r²SCAN+rVV10 gives the 193Ir Mössbauer parameters of IrHCl₄ in C2/c an isomeric shift of iridium referred to Ir metal of -1.78 mm/s.